Computed values

Er2Mo2C3(001) surface (C2/m), Mo termination above C | DFT (r2SCAN) | electron work function 4.26 eV
LaTi2Ir2(103) surface (I4/mmm), Ti termination above Ir | DFT (r2SCAN) | electron work function 3.33 eV
Cu2Sb-type MnAlGe(001) surface (P4/nmm), Al termination above Ge | DFT (r2SCAN) | electron work function 4.64 eV
Mn2CoIn(011) surface (Imm2), a half layer of Mn termination above In | DFT (r2SCAN) | electron work function 3.93 eV
Sr3Cd8Ge4(001) surface (I4/mmm), a half layer of Cd termination above Sr | DFT (r2SCAN) | electron work function 3.55 eV
Cu2ZnSnTe3Se(001) surface (Cm), a half layer of Cu termination above 2 Te | r²SCAN+rVV10 | electron work function 4.57 eV
MnRhGe(110) surface (Ima2), Mn termination above Rh | DFT (r2SCAN) | electron work function 4.15 eV
YPt2B2C(112) surface (I4/mmm), B termination above YPt2C | DFT (r2SCAN) | electron work function 4.34 eV